Computed values

Within PBEsol, SrMgO2 [P4/nmm] (remark: doubtful: the cell is unstable against strain in DFT) is found to have an elastic constant C11 of -745.8 GPa, an elastic constant C12 of 1034 GPa, an elastic constant C13 of 38.25 GPa, an elastic constant C33 of 200.1 GPa and an elastic constant C44 of 46.89 GPa. CaF2-type NiSi2 (-1% (001) biaxial strain) was studied in GFN1-xTB (tight binding), where its lowest optical phonon at the zone centre (negative if imaginary) equals 150.3 cm⁻¹. Within r²SCAN, Co2CaSiGe [I4mm] is found to have a phonon-limited resistivity at 300 K of 13 μΩ cm. Within r2SCAN+D3(BJ), NbOI2 [C2] is found to have a mean distance from I to its 2 nearest neighbours of 2.838 Å.